First-principles data

crystal & space group & system & functional & remark & surface energy per unit area [J/m2] \\
\hline
BeCdSSe(11$\bar{2}$0) slab & P3m1, #156 & t$_{film}$ = 13.3 Å & PBEsol+D3(BJ) & doubtful: it includes the strain energy of another functional's geometry & 0.42 \\
Hf$_{3}$N(11$\bar{2}$0) slab & P6$_{3}$22, #182 & t$_{film}$ = 13.8 Å & HSE06 & doubtful: it includes the strain energy of another functional's geometry & 2.86 \\
Au$_{4}$Cu$_{2}$Zn$_{3}$(010) slab & C2/m, #12 & t$_{film}$ = 3.8 Å & PET-MAD-S 1.6 (machine-learned potential) & - & 1.12 \\
CrPd$_{8}$(100) slab & I4/mmm, #139 & t$_{film}$ = 16.4 Å & PBEsol & not the ground state & 2.06 \\
Ta$_{5}$Ru(110) slab & P4/mmm, #123 & t$_{film}$ = 9.1 Å & r2SCAN & - & 2.77 \\
Fe$_{5}$B$_{2}$(100) slab & Cmmm, #65 & t$_{film}$ = 4.3 Å & AM05 & doubtful: it includes the strain energy of another functional's geometry & 3.44 \\
Ca$_{3}$Mg$_{2}$In$_{3}$(010) slab & Immm, #71 & t$_{film}$ = 12.3 Å & PET-OMat-S (machine-learned potential) & - & 0.57 \\
Sc$_{2}$Au$_{3}$Ag(110) slab & P4mm, #99 & t$_{film}$ = 12.4 Å & HSE06 & doubtful: it includes the strain energy of another functional's geometry & 1.22 \\